DFT results

Cu2CdSiSe3Te in Cm by GGA-PBEsol → calculated smallest direct gap 0.301 eV